Computed values

When Tm4Zn5Ge6 in Cmc21, no. 36 is calculated with r²SCAN, the Re ε_r at 633 nm wavelength is 17 and the imaginary part of the dielectric function at 633 nm is 23.

We ran r²SCAN on Ca3Ir4Al7 in C2/m, no. 12 and found that its Re ε_r at 633 nm wavelength is -6.5 and its imaginary part of the dielectric function at 633 nm is 18.

We ran r²SCAN on Ca4PtAg2 in R-3m, no. 166 and found that its Re ε_r at 633 nm wavelength is -6.2 and its imaginary part of the dielectric function at 633 nm is 6.8.

When LaMg4Si2 in P42/mnm is calculated with r²SCAN, the Re ε_r at 633 nm wavelength is -1.8 and the imaginary part of the dielectric function at 633 nm is 21.

We ran r²SCAN on SrCu2Zn3 in Cmcm, no. 63 and found that its Re ε_r at 633 nm wavelength is -13 and its imaginary part of the dielectric function at 633 nm is 9.8.

When CrPt6Sn in P4/mmm, no. 123 is calculated with r²SCAN, the Re ε_r at 633 nm wavelength is -2.0 and the imaginary part of the dielectric function at 633 nm is 30.

We ran r²SCAN on Ti3NbN in Pm-3m and found that its Re ε_r at 633 nm wavelength is 1.7 and its imaginary part of the dielectric function at 633 nm is 23.

We ran r²SCAN on La3Al4 in Immm and found that its Re ε_r at 633 nm wavelength is 1.9 and its imaginary part of the dielectric function at 633 nm is 21.

When Ca2Hg in Pnma, no. 62 is calculated with r²SCAN, the Re ε_r at 633 nm wavelength is -9.9 and the imaginary part of the dielectric function at 633 nm is 11.

We ran r²SCAN on ScRh2PdB in P4/mmm and found that its Re ε_r at 633 nm wavelength is 13 and its imaginary part of the dielectric function at 633 nm is 38.

When Hf2Al4C5 in R-3m, no. 166 is calculated with r²SCAN, the Re ε_r at 633 nm wavelength is 11 and the imaginary part of the dielectric function at 633 nm is 12.

We ran r²SCAN on SrZn2GaGe in Imm2 and found that its Re ε_r at 633 nm wavelength is 10 and its imaginary part of the dielectric function at 633 nm is 20.

We ran r²SCAN on Sr4Pd3Si in Pmm2, no. 25 and found that its Re ε_r at 633 nm wavelength is 1.1 and its imaginary part of the dielectric function at 633 nm is 12.

When Pd8In2S in Immm, no. 71 is calculated with r²SCAN, the Re ε_r at 633 nm wavelength is -4.6 and the imaginary part of the dielectric function at 633 nm is 21.

We ran r²SCAN on ZrPtSn in P63mc, no. 186 and found that its Re ε_r at 633 nm wavelength is 24 and its imaginary part of the dielectric function at 633 nm is 21.

When Ca3AgSi3 in C2/m, no. 12 is calculated with r²SCAN, the Re ε_r at 633 nm wavelength is 11 and the imaginary part of the dielectric function at 633 nm is 13.

We ran r²SCAN on Cu2Au4Al in I4/mmm, no. 139 and found that its Re ε_r at 633 nm wavelength is -11 and its imaginary part of the dielectric function at 633 nm is 9.8.

We ran r²SCAN on W2MoAl in P42/mmc, no. 131 and found that its Re ε_r at 633 nm wavelength is 7.5 and its imaginary part of the dielectric function at 633 nm is 30.

When La4SiSeS2 in P2/m, no. 10 is calculated with r2SCAN+rVV10, the Re ε_r at 633 nm wavelength is 2.2 and the imaginary part of the dielectric function at 633 nm is 6.4.

We ran r²SCAN on Mg2WPt9 in P4/mmm and found that its Re ε_r at 633 nm wavelength is -7.4 and its imaginary part of the dielectric function at 633 nm is 46.

When Sr2AgAu3Sn4 in P-4m2, no. 115 is calculated with r²SCAN, the Re ε_r at 633 nm wavelength is -3.8 and the imaginary part of the dielectric function at 633 nm is 10.

We ran r2SCAN+rVV10 on Ba3Pt2 in R-3m, no. 166 and found that its Re ε_r at 633 nm wavelength is 3.5 and its imaginary part of the dielectric function at 633 nm is 4.8.

We ran r²SCAN on Hf2RhAl3 in R-3m and found that its Re ε_r at 633 nm wavelength is -4.3 and its imaginary part of the dielectric function at 633 nm is 19.

When SrNiSb in C2/m, no. 12 is calculated with r2SCAN+rVV10, the Re ε_r at 633 nm wavelength is 1.3 and the imaginary part of the dielectric function at 633 nm is 12.

When CaAsI in P21/m, no. 11 is calculated with r2SCAN+rVV10, the Re ε_r at 633 nm wavelength is 7.4 and the imaginary part of the dielectric function at 633 nm is 5.8.

When SrAu5In in I-4m2, no. 119 is calculated with r²SCAN, the Re ε_r at 633 nm wavelength is -11 and the imaginary part of the dielectric function at 633 nm is 23.

When Nb2Ni9Zn in P4/mmm, no. 123 is calculated with r²SCAN, the Re ε_r at 633 nm wavelength is 1.7 and the imaginary part of the dielectric function at 633 nm is 41.

When Sc4AgGa3 in P4/mmm, no. 123 is calculated with r²SCAN, the Re ε_r at 633 nm wavelength is -1.2 and the imaginary part of the dielectric function at 633 nm is 22.

When Ta2VRh9 in P4/mmm, no. 123 is calculated with r²SCAN, the Re ε_r at 633 nm wavelength is 3.9 and the imaginary part of the dielectric function at 633 nm is 46.

We ran r²SCAN on Yb2Au3Sn2 in R-3m, no. 166 and found that its Re ε_r at 633 nm wavelength is -0.26 and its imaginary part of the dielectric function at 633 nm is 25.

We ran r²SCAN on V2Ru3Ga in P4/mmm and found that its Re ε_r at 633 nm wavelength is 25 and its imaginary part of the dielectric function at 633 nm is 43.

When TiNb2Pt in P42/mmc is calculated with r²SCAN, the Re ε_r at 633 nm wavelength is -8.9 and the imaginary part of the dielectric function at 633 nm is 34.